Simulation summary

[rev-vdW-DF2] Q³ α-cristobalite SiO₂(101) surface (4.9 SiOH nm⁻²), band of the bend of OH bonded to Si (the higher in wavenumber of 2 such; one mode per cell) at the reacting site after the step O-Ru(C5H5)* + H2O + H2O → O-Ru(OH)* + CpH + H2O (earlier: RuCp2 binds at O-H and loses Cp as CpH), simulation cell of 1.6 nm² (remark: not checked against measurements; the product may have lower forms): integrated IR absorption intensity per cell, polarised along the surface normal = 16 km/mol
[rev-vdW-DF2] Mo(110) (clean), band of the wag of NH2 bonded to two Mo (mixed with the twist of NH2 bonded to two Mo; the lower in wavenumber of 2 such; one mode per cell) at the reacting site after the step N2H4 → NH2* + NH2* (N2H4 dissociates at its N-N bond), simulation cell of 1.1 nm² (remark: not checked against measurements; the product may have lower forms): integrated IR absorption intensity per cell, polarised along the surface normal = 0.0 km/mol
[rev-vdW-DF2] β-Si3N4(0001) with 6.0 NH2 and 6.0 NH per nm², band of the antisymmetric C-H stretch of CH3 bonded to C (2 modes per cell) at the reacting site after the step N-H* + Ru(EtCp)(dmpd) → N-Ru(EtCp)* + Hdmpd (dmpd = 2,4-dimethylpentadienyl), 1.5 nm² cell (remark: not checked against measurements; the product may have lower forms): integrated IR absorption intensity per cell, polarised along the surface normal = 7.0 km/mol
[PBEsol] Ru(0001) (clean), band of the symmetric Ru-Al stretch of Al bonded to three Ru (one mode per cell) at the reacting site after the step AlMe2* → AlMe* + Me* (earlier: AlMe3 monomer dissociates at its bond to Me), simulation cell of 1.0 nm² (remark: not checked against measurements; one Me had left the Al atom beforehand, which the equation doesn't show; the product may have lower forms): integrated IR absorption intensity per cell, polarised along the surface normal = 0.1 km/mol
[PBEsol] amorphous InGaZnO4 with 6.9 OH per nm², band of the symmetric C-H stretch of CH3 bonded to C (2 modes per cell) at the reacting site before the step O-SiH2(NEt2)* + H2O → O-SiH2(OH)* + HNEt2 (earlier: SiH2(NEt2)2 binds at O-H and loses NEt2 as HNEt2), 1.2 nm² cell (remark: not checked against measurements; one small patch, and a learned potential made the glass): integrated IR absorption intensity per cell, polarised along the surface normal = 10 km/mol
[PBEsol] H-capped (001) face of silicon with 2×1 periodicity, band of the bend of SiH bonded to two Si and Sn (the lower in wavenumber of 2 such; one mode per cell) at the reacting site before the step H* + H* → H2(g) (at neighbouring atoms of two dimers in one row (Si-H and Sn-H)), simulation cell of 2.4 nm² (remark: not checked against measurements): integrated IR absorption intensity per cell, polarised along the surface normal = 0.1 km/mol
[r2SCAN+rVV10] dimerized Ge(100) slab (2×1 reconstruction, one terminal H per dimer atom), band of the bend of GeH bonded to three Ge (2 modes per cell) at the reacting site after the step Ge-H* + HfCl4 → Ge-HfCl3* + HCl, simulation cell of 1.3 nm² (remark: not checked against measurements; the product may have lower forms): integrated IR absorption intensity per cell, polarised along the surface normal = 0.8 km/mol
[rev-vdW-DF2] amorphous HfO₂ surface with 6.7 OH groups per nm², band of the bend of OH bonded to two Hf (the 4th highest in wavenumber of 5 such; one mode per cell) at the reacting site after the step O-H* + O-HfCl3* → (O)2HfCl2* + HCl (earlier: HfCl4 binds at O-H and loses Cl as HCl), simulation cell of 1.2 nm² (remark: not checked against measurements; one small patch, and a learned potential made the glass; the product may have lower forms): integrated IR absorption intensity per cell, polarised along the surface normal = 8.5 km/mol